1. Ga2NTa3 in P4132, (211) slab: GGA-PBEsol E_vac − EF 3.90 eV
2. PPt5Sn in P4/mmm, (001) slab: r2SCAN meta-GGA E_vac − EF 5.67 eV
3. B2Fe5Si in I4/mcm, (001) slab: r2SCAN meta-GGA E_vac − EF 4.69 eV
4. MgPtZn in Cmcm, (131) slab: r2SCAN meta-GGA E_vac − EF 4.19 eV